First-principles data

When substitutional Te on the Al site in chalcopyrite CuAlSe₂ (dopant: Te, 25%) is calculated with TM, the computed E_gap (HOMO-LUMO) is 0.000 eV.
We ran PBEsol on a neutral N vacancy defect (site 6 of 8) in monoclinic SnGe₂Si₃N₈ (space group Pm) (28-atom simulation cell) and found that its computed E_gap (HOMO-LUMO) is 0.000 eV.
When B substituting for In in zinc-blende InAs (space group F-43m) (6.25% B) is calculated with LDA, the computed E_gap (HOMO-LUMO) is 0.000 eV.
When monoclinic CdSnAsSb (space group Cc) is calculated with AM05, the computed E_gap (HOMO-LUMO) is 0.020 eV.